AgIn4AlSe8 (space group P-42m) by PBEsol -> C33 36.94 GPa, C44 18.69 GPa, ν_H 0.282, v_L (polycrystal) 3.078 km/s, transverse elastic wave velocity in the polycrystal 1.697 km/s, Debye temperature Θ_D from the average sound velocity 186.9 K
Li10Zn4O9 (space group P4_2/nmc), (001) biaxial strain, ε = +1% by r2SCAN -> reciprocal of the direction-averaged inverse hole effective mass 1.863 m_e, elastic strain energy 1.144 meV atom⁻¹, mean in-plane stress (negative in compression) 1.932 GPa
K3In2Br5 (space group I4/mmm), -2.4% biaxial strain in the (100) plane by PBEsol -> reciprocal of the direction-averaged inverse hole effective mass 0.383 m_e, elastic strain energy 4.010 meV atom⁻¹, mean in-plane stress (negative in compression) -0.767 GPa
LaFeO3 (space group R-3c), 90° spin spiral by PBEsol -> average nearest-neighbor distance ⟨d_NN⟩ 2.035 angstrom
BeCd3TeSe3 (space group R3m) by GLLB-SC -> average electron effective mass 0.14 m_e
AgCu2Cl4 (space group P-42m), at 2 GPa by GFN1-xTB (tight binding) -> atomic volume 23.6 Å³ per atom
S (space group P2_1/c), (100) biaxial strain, ε = -2.4% by rev-vdW-DF2 -> computed minimum direct energy gap 2.139 eV
Al4PAsSb2 (space group I-42m) by r2SCAN -> a 5.881 angstrom, unit cell dimension c 23.45 angstrom, mass per unit volume 3.747 g/cm^3, average nearest-neighbor distance ⟨d_NN⟩ 2.503 angstrom
Cd3SnSe2Te2 (space group R3m) by HSE06 -> computed energy gap 0.00 eV
W7Si (space group Fmmm) by r2SCAN -> mass per unit volume 17.61 g/cm^3, average nearest-neighbor distance ⟨d_NN⟩ 2.706 angstrom, a 6.296 angstrom, b-axis lattice constant 6.297 angstrom, unit cell dimension c 12.51 angstrom, average nearest-neighbor distance at the 8-coordinate W site 2.720 angstrom
Cd2ZnSSe2 (space group Cmc21), +2.4% uniaxial strain along [100] by HSE06 -> a 12.90 angstrom, b-axis lattice constant 7.145 angstrom, unit cell dimension c 6.729 angstrom, mass per unit volume 5.141 g/cm^3, average nearest-neighbor distance ⟨d_NN⟩ 2.469 angstrom, distance from selenium to the closest atom in its first coordination shell 2.487 angstrom
Co2Ni7 (space group P-31m) by PBEsol -> a 4.238 angstrom, unit cell dimension c 6.000 angstrom, mass per unit volume 9.407 g/cm^3, average nearest-neighbor distance ⟨d_NN⟩ 2.439 angstrom
MgGa2GeO6 (space group R3), on the lattice of MgGa2SnO6 by HSE06 -> threshold energy for strong absorption (10 per micrometer) 5.103 eV, R(589 nm) 9.739 %, RI at 589 nm 1.907, optical constant k at λ = 589 nm 0.000, RI at 193 nm 2.163, optical constant k at λ = 193 nm 0.319
wurtzite HgSe (space group P63mc) by MS2 -> formation enthalpy -0.20 eV atom⁻¹; vs experiment: HgSe (sphalerite, F-43m): formation enthalpy -59.413 kJ/mol, or -0.30789 eV/atom (298 K)
Hg2ZnSe3 (space group P-3m1) by PBEsol -> formation enthalpy -0.21 eV atom⁻¹
Ti2VSn (space group P4_2/mmc) by PBEsol -> compression modulus 129 GPa